* AgNCO (Pm, no. 6): rev-vdW-DF2 enthalpy of formation 0.38 eV/atom
* CoPt4Ni3 (I4/mmm, no. 139), pressurized to 4.5 GPa: optPBE-vdW net magnetization 0.65 μB per atom